DFT results

1. CsYBeTe₃ in Cmcm, orthorhombic: r²SCAN magnetic moment per atom 0.00 Bohr magnetons per atom
2. CuAuS in Fd3̄m, cubic: r²SCAN magnetic moment per atom 0.00 Bohr magnetons per atom